## hexagonal CW in P-6m2, hexagonal, free-standing (0001) slab, 1.28 nm thick,, 9 atomic layers thick, W-terminated top and bottom, top side covered with 6.8 ordered O adatoms per nm²
PBEsol + non-self-consistent spin-orbit coupling on rescaled r2SCAN geometries results
N(EF) per atom of the conductor: 0.185 states/(eV atom)

## tetragonal Al3Hf in I4/mmm, tetragonal, free-standing (112) slab, 1.41 nm thick,, D0_22 structure, 6 atomic layers thick
DFT (r2SCAN) results
N(EF): 0.388 states/(eV atom)

## Ru in P63/mmc, randomly placed Cl atoms on Ru sites, 3.1 per 100 lattice sites
r2SCAN on PBEsol geometries results
N(EF): 0.79 states/(eV atom)